Calculated properties

Compound; Space group; Case; Method; Remark; Result
BiSn3Te2; P-3m1; (10-11) surface; r2SCAN+rVV10; -; surface formation energy 0.3 J m⁻²
Zn2PtO4; Cmmm, #65; -; DFT-r2SCAN; -; phonon thermal conductivity κph in the direction where it is highest, from the Boltzmann equation with r2SCAN at 300 K 8.09 W/(m K)
CsMn3AuTe4; Ima2, #46; -; r2SCAN+rVV10; -; "largest local moment 4.28 μ_B; Js 0.00 T; E(lowest non-FM order) − E(FM) -241 meV per magnetic atom"
WC-type HfS; -; (20-21) face; DFT-r2SCAN; -; surface formation energy 1.9 J m⁻²
SnSb5Te4; I4/mmm, #139; -; r2SCAN+rVV10; -; "ωp (E ∥ a) 7.39 eV; intraband plasma frequency for b-axis polarisation 7.39 eV; ωp (E ∥ c) 6.25 eV; highest Drude plasma frequency along any direction 7.39 eV"
AgGaAl2; R-3m, #166; -; r2SCAN+rVV10; -; magnetic moment per atom 0.0 μB per atom
Cs2DyAg3Te4; Pnma; -; r2SCAN+rVV10; -; bulk modulus B0 31 GPa
Be2(NH3)B2N2F4; P1, #1; (001) face; r2SCAN+rVV10; -; surface formation energy 0.1 J m⁻²
AlCrV2O8; P-1; -; derived from displacements and Berry phases for the dielectric response (r2SCAN+U); -; ω_min of the polar optical modes 154 cm^-1
SrCaHgSn; P4/nmm; (101) surface; DFT-r2SCAN; -; surface formation energy 0.6 J m⁻²
Cu5NiGa2S8; I-4m2, #119; wavelength: 555, thickness: 200; DFT-r2SCAN; -; "lowest principal plasma energy 1.72 eV; second-highest principal plasma energy divided by the highest 0.81; width of the transparency window above the lowest plasmon 0.00 eV; R at 555 nm 7 %; Q_LSP (−ε′/ε″) at 555 nm 0.00; L* 37"
Cs2PbSi; P-42c, #112; temperature: 300; DFT-r2SCAN; -; c-axis lattice thermal conductivity at 300 K from the Boltzmann transport equation with r2SCAN 0.21 W/(m K)
Ba3P; R-3m, #166; -; r2SCAN+rVV10; the magnetic order is undecided; magnetic moment per atom 0.0 μB per atom
Ag2CoIO6; R-3; temperature: 300; Boltzmann equation in PET-MAD, on a structure that the potential relaxed and DFT didn't; -; "wave-like tunneling fraction of κL at 300 K from the Boltzmann transport equation with a machine learning potential 20.00 %; 4-phonon scattering normalised by total scattering for heat-transporting modes at 300 K (phonon Boltzmann equation, MLFF) 13.0 %; Λ at κ_cum/κL = 0.5 (MLP-based phonon BTE, 300 K) 13.5 nm; MLIP lattice thermal conductivity in the a direction at 300 K from the phonon BTE 2.46 W/(m K); b-axis lattice thermal conductivity at 300 K (machine-learned interatomic potential, phonon BTE) 2.46 W/(m K); lattice thermal conductivity along [001] at 300 K obtained by solving the BTE with MLIP force constants 2.77 W/(m K)"
PrNi2Pd2Al; Cmmm, #65; -; DFT-r2SCAN; -; formation energy per atom -0.6 eV atom⁻¹
AgBS2; I-42d; -; DD-RSH-CAM with spin-orbit coupling; -; theoretical difference between the lowest direct and fundamental band gaps (E_dir − Eg) in DD-RSH-CAM 0.09 eV